According to SevenNet-l3i5 (machine-learned potential), orthorhombic CdAg2GeS2Se2 in Fmm2, No. 42 has a ΔE_f of -0.32 eV per atom.